Calculated properties

Crystal  Symmetry  System  Theory  Remark  Result
silicon (100) surface in the 2×1 reconstruction with one hydrogen atom bonded to each dimer atom  -  adsorbed product of the step Si-H* + SbCl3 → Si-SbCl2* + HCl, 0.85 nm⁻² coverage  r2SCAN on r2SCAN+rVV10 geometries  the product may have lower forms  change in vacuum level on adsorption (after minus before) -0.03 eV
sphalerite-type CdTe  -  boron diffusing interstitially, path: the lowest for long-range travel, charge +3  DD-r2SCAN  not checked against measurements  migration energy ΔE_m 1.13 eV; pressure derivative of the migration barrier, dE_m/dP -20.1 Å³; lowest slope of migration energy vs. tensile biaxial strain in the (001) plane among hop orientations 26 meV/%; biaxial strain sensitivity of the activation energy for migration, (001) plane, tension positive, signed maximum over orientations 39 meV/%; min. dE_m/dε over orientations (uniaxial stress ∥ [110], tensile ε > 0) -13 meV/%; (∂E_m/∂ε)_max over orientations, uniaxial stress along [110], tension positive 39 meV/%
ScAl  Pm3̄m  aluminum-site iridium  RPBE on r2SCAN geometries  not checked against measurements  Ir impurity formation energy, referenced to bulk Ir and bulk Al -1.16 eV
4H-SiC  P63mc  interstitial Pt, 4H polytype, charge +1, spin 1/2, about C1 symmetry, nucleus: Pt with 3 C at 1.93 to 2.18 Å and 4 Si at 2.14 to 2.53 Å, part of the defect, 1.93 Å from the atom with the most spin  PBEsol on HSE06 geometries  transition-metal guests' couplings missed their lab check; much of the isotropic part may be the PAW potential's error; the orbital term is left out, and may be large  isotropic ¹⁹⁵Pt hyperfine coupling constant A_iso -333 MHz
Ru₂Al₃  I4/mmm  tantalum diffusion via vacancies, Ta_Ru + V_Ru start, lowest-energy pair with Ta on the Al site, rich limits from the elemental phases or spontaneous vacancy formation, competing phases ignored  optB86b-vdW on r2SCAN geometries  the same calculation in r2SCAN missed its lab check; an upper bound; diffusion in real samples may be far faster  activation energy of diffusion with equilibrium vacancies, Ru-rich 5.35 eV; activation energy of diffusion with equilibrium vacancies, Al-rich 3.68 eV
clean diamond(100)-(2×1) surface with symmetric dimers  -  C atom (in C5H7O2; bonded to O and 2 C, and to C of the surface) of reacted acetylacetone (enol) (split into C5H7O2 (on C) and H (on C)), 0.99 nm⁻² coverage  r2SCAN ΔSCF on r2SCAN+rVV10 geometries  not checked against measurements; other products may be lower  shift in carbon 1s binding energy from that of carbon bonded to O and 2 C in gaseous acetylacetone at heavy-atom distances of 1.31, 1.38 and 1.49 Å -0.96 eV; initial-state part of the C 1s shift (relative to C bonded to O and 2 C in gaseous Hacac, 1.31, 1.38 and 1.49 Å from its heavy neighbours) 0.64 eV; final-state (screening) part of the C 1s shift (relative to C bonded to O and 2 C in gaseous Hacac, 1.31, 1.38 and 1.49 Å from its heavy neighbours) -1.60 eV
amorphous multicomponent oxide with In, Ga and Zn cations in a mole ratio of 3:1:1  -  O atom (neighbours Zn at 1.91 Å (which has 4 O), Zn at 1.97 Å (3 O), In at 2.04 Å (4 O); 2.39 Å from the defect) at an O vacancy (charge 0; the missing O was bonded to 2 In and 2 Zn; nearest metals Zn at 1.6 Å, Zn at 1.8 Å, In at 1.8 Å, In at 2.5 Å and Zn at 3.7 Å)  r2SCAN with half a core hole  such values missed their lab check; a learned potential made the glass  O K-edge onset energy relative to that of the same atom in the defect-free cell -0.32 eV; O K-edge XANES centroid shift (same atom, with defect minus without) -0.08 eV
amorphous SiO₂ with 4.1 OH groups/nm²  -  adsorbed product of the step O-H* + (O)2MoCl3* → (O)3MoCl2* + HCl (earlier: MoCl5 binds at O-H and loses Cl as HCl, then the grafted group loses Cl as HCl to another O-H), 0.69 nm⁻² coverage  r2SCAN on r2SCAN+rVV10 geometries  one small patch, and a learned potential made the glass; the surface is metastable, as it has a lower form; the product may have lower forms  change in vacuum level on adsorption (after minus before) 0.29 eV
zinc-blende GaSb  -  zinc at an interstitial site, charge state q = 0  DFT-PBEsol  from a small supercell, whose images affect the defect strongly  interatomic separation r(Zn-Ga) for the 4 Ga atoms closest to Zn 2.73 Å; interatomic separation r(Zn-Sb) for the 6 Sb atoms closest to Zn 3.08 Å
amorphous InGaZnO₄ with 6.9 OH groups/nm²  -  In atom (in C5H8InO3; bonded to 3 O, and to 3 O of the surface) of the adsorbed product of the step O-In(acac)2* + H2O → O-In(OH)(acac)* + Hacac (earlier: In(acac)3 binds at O-H and loses acac as Hacac), 0.86 nm⁻² coverage  PBEsol ΔSCF on r2SCAN+rVV10 geometries  its lab check passed, but had no case like this; one small patch, and a learned potential made the glass; the surface is metastable, as it has a lower form; the product may have lower forms  In 3d5/2 core-level shift with respect to the substrate line 0.24 eV
dimerized Ge(100) slab (2×1 reconstruction, one terminal H per dimer atom)  -  band of the rock of CH3 bonded to C (mixed with the skeletal bend at N bonded to two C and Hf; skeletal bend at Hf bonded to Ge and three N; the 3rd highest in wavenumber of 3 such; 2 modes per cell) at the reacting site after the step Ge-H* + Hf(NEtMe)4 → Ge-Hf(NEtMe)3* + HNEtMe, 1.3 nm² supercell  DFT-PBEsol  the product may have lower forms  intensity-weighted ⟨ν̃_harm⟩ 432 1/cm
amorphous multicomponent oxide with In, Ga and Zn cations in a mole ratio of 1:1:4  -  Zn atom (bonded to 4 O; 3.82 Å from the defect) at an O vacancy holding one H (charge +1; as H on metal; the missing O was bonded to 1 In, 1 Ga and 2 Zn; nearest metals Ga at 1.8 Å, Zn at 2.0 Å, In at 2.5 Å, Zn at 2.6 Å and Ga at 3.2 Å)  LAK on r2SCAN geometries  such values missed their lab check; a learned potential made the glass  nuclear quadrupole coupling constant C_Q of ⁶⁷Zn -26.8 MHz
MoBr₄ adsorbed on Si-terminated Mo₃Si(110) precovered with 17.7 Mo per nm²  -  1.35 nm² surface supercell  r2SCAN+rVV10//rev-vdW-DF2  the same calculation in rev-vdW-DF2 missed its lab check on clean surfaces; an adsorbed state may be short-lived; it may split as it lands  adsorption energy (negative values indicate binding) -7.75 eV
polar orthorhombic HfO₂  Pca2₁  hydrogen–lanthanum defect pair (Hᵢ–La_{Hf}), charge -1, spin 1/2, about C1 symmetry, nucleus: La with 8 O at 2.26 to 3.02 Å and 1 H at 2.34 Å, part of the defect, 2.34 Å from the atom with the most spin  DD-PBE0 on HSE06 geometries  this charge is never the stable one; the electron may be partly the host's own; the isotropic part lacks core polarization  A_iso(¹³⁹La) -8.42 MHz; anisotropic ¹³⁹La hyperfine coupling constant b (A∥ = a + 2b) 4.20 MHz
amorphous multicomponent oxide with In, Ga and Zn cations in a mole ratio of 1:4:1  -  O atom (neighbours Ga at 1.90 Å (which has 4 O), Ga at 1.93 Å (5 O), Ga at 2.01 Å (5 O), Zn at 2.05 Å (4 O); 2.34 Å from the defect) at an O vacancy (charge 0; the missing O was bonded to 1 In, 1 Ga and 2 Zn; nearest metals Zn at 1.7 Å, In at 1.7 Å, Zn at 1.8 Å, Ga at 2.4 Å and Ga at 3.6 Å)  HSE06 on r2SCAN geometries  such values missed their lab check; a learned potential made the glass  ¹⁷O QCC (C_Q) 0.96 MHz; asymmetry parameter η of the electric field gradient tensor 0.57
the reactant complex of the gas-phase oxidative addition Ru(dmbd)(CO)2 + H2S → RuH(dmbd)(SH)(CO)2  -  singlet; dmbd: 2,3-dimethylbutadiene  ωB97X-D3(BJ)  -  entropy difference ΔS vs. free reactants (298 K, 1 bar) -156.4 J/(mol K); Hirshfeld partial charge summed over the first reactant's atoms -0.18 e
reaction AlI3* → AlI2* + I* on Al/Sc-terminated Al3Sc(111) precovered with 2.5 (MeCp) per nm²  -  2.03 nm² surface supercell  RPBE//rev-vdW-DF2  the surface itself rearranges; it may split as it lands; may include a further rebuilding of the surface; the reactant is unbound in this method, so this means little  E_TS − E_IS, with the adsorbed reactant as initial state 0.05 eV
fluorite CaF₂  -  calcium-site bismuth  G0W0@r2SCAN + r2SCAN relaxation energies  spin-orbit coupling matters here, and is left out; the host's gap may be too narrow; not converged with the cell's size; not checked against measurements  (+/-) transition level above the valence band 8.53 eV; (-/2-) double acceptor level above the valence band 9.08 eV
rock salt ZnO with Na on 25% of the cation sites and Y on 25% of the cation sites  -  stress-free, one quasi-random Zn24Na12Y12O48 cell  r2SCAN+rVV10  -  ECN(Zn) 4.8; mean bond distance of Zn to its bonded neighbours 2.104 Å; ECN(Y) 5.9; mean bond distance of Y to its bonded neighbours 2.254 Å; ECN(Na) 5.6; mean bond distance of Na to its bonded neighbours 2.365 Å
a free-standing (101) film of 8 cation layers cut from polar orthorhombic (Pca21) Hf0.5Zr0.5O2  -  polar axis c, Hf and Zr in alternate planes, with 1 × (O²⁻ added on the positive face and O²⁻ taken off on the negative face) per 37 Å² cell  LDA on r2SCAN+rVV10 geometries  not checked against measurements; includes the effect of the field from its faces' net charge; the bare film is only metastable; it may have no barrier to the lower form; only metastable  total-energy difference from the pristine slab per charge pair introduced at the surfaces (negative = stabilizing) 0.563 eV
hexagonal GaN  -  beryllium–aluminum defect pair (Be_{Ga}–Al_{Ga}), charge -1, atom: Al with 4 N at 1.88 to 1.93 Å, part of the defect  PBEsol ΔSCF on r2SCAN geometries  such values missed their lab check, which had only other elements  Al 2p XPS chemical shift vs. Al on the Ga site (q = 0) -0.45 eV
pristine Al(111)  -  ordered monolayer of the thiol C7H8S (R-SH → RS* + ½ H2, R = benzyl), coverage 4.84 molecules nm⁻², 2 per surface cell  optB88-vdW on rev-vdW-DF2 geometries  not checked against measurements; noisy by about 0.05 eV  work function of the bare surface 4.23 eV
additional lanthanum atom in the amorphous Nb₂O₅ matrix  -  charge q = +3, average of all cells  PBEsol on r2SCAN geometries  not checked against measurements; a learned potential made the glass; a lower path may be missing; the glass settles at the lowest site, which raises the barrier  ΔE‡ for 10 Å migration from the lowest-energy site 2.70 eV
initially bare Mo(100), then modified (added Cl: 5.1 per nm²)  -  recoil ejection of MoCl from the surface, kick along the outward normal to the group MoCl as a whole with ligands that it shared with its neighbours, which has 9 Mo-Mo and 1 Cl-Mo bonds to the surface and whose Mo lies 2.12 Å below the highest atom, 0.79 nm² cell at 0 K, one trajectory after a recoil of 8.187 eV  r2SCAN molecular dynamics  -  force pulling the MoCl fragment back toward the surface at 15.91 fs 3.90 eV/Å; force pulling the MoCl fragment back toward the surface at 33.62 fs 3.08 eV/Å; force pulling the MoCl fragment back toward the surface at 53.78 fs 2.31 eV/Å; force pulling the MoCl fragment back toward the surface at 76.45 fs 1.77 eV/Å; force pulling the MoCl fragment back toward the surface at 105.03 fs 1.37 eV/Å; force pulling the MoCl fragment back toward the surface at 135.85 fs 1.12 eV/Å